Calculated properties

O₄TiV (space group #65) by PBEsol → compression modulus 230 GPa
hexagonal gallium telluride (space group #194) by HSE06+D3 → magnetic moment per atom 0.0 μ_B/atom